First-principles data

HgCd5S3Te2Se (Cm, No. 8) / DFT-LDA (remark: doubtful: the gap is so narrow that the bands may be inverted) / direction-averaged hole mass m_h (harmonic mean) 0.110 m0
Ga3AlIn3P2As5 (Cm, No. 8) / r2SCAN+D3(BJ)-ATM / direction-averaged hole mass m_h (harmonic mean) 0.162 m0 / mixing energy relative to In3Al4P2As5 and In3Ga4P2As5 in the Cm structure 0.516 meV/atom
Sn3S4Se2 (R3), sheet, 2 layers / rVV10 / direction-averaged hole mass m_h (harmonic mean) 0.521 m0
Na3LiH12Si8O24 (P1) / r2SCAN+D3(BJ) (remark: doubtful) / direction-averaged hole mass m_h (harmonic mean) 9.179 m0
silver cadmium indium sulfide AgCdInS3 (Cm, No. 8) / HISS (remark: doubtful) / direction-averaged hole mass m_h (harmonic mean) 0.511 m0
Al5PSb4 (R3m) / DFT-LDA (remark: doubtful: the gap is so narrow that the bands may be inverted) / direction-averaged hole mass m_h (harmonic mean) 0.189 m0
Au3Ba6SbAs2 (Immm, No. 71) / r2SCAN meta-GGA (remark: doubtful) / direction-averaged hole mass m_h (harmonic mean) 0.597 m0
Cd8O2Se5S (P1, No. 1) / GGA-PBEsol (remark: doubtful: the gap is so narrow that the bands may be inverted) / direction-averaged hole mass m_h (harmonic mean) 0.111 m0
CdBaOS (P63mc, No. 186) / PBEsol+D3 (remark: doubtful) / direction-averaged hole mass m_h (harmonic mean) 2.961 m0
copper zinc germanium sulfide (C2, No. 5) / r2SCAN meta-GGA / direction-averaged hole mass m_h (harmonic mean) 0.438 m0
PtSn4S3Se7 (Cm, No. 8), freestanding sheet, 2 layers / rev-vdW-DF2 / direction-averaged hole mass m_h (harmonic mean) 0.545 m0
calcium cadmium iodide Ca2CdI6 (P-31m, No. 162), freestanding sheet, 4 layers / rVV10 / direction-averaged hole mass m_h (harmonic mean) 3.627 m0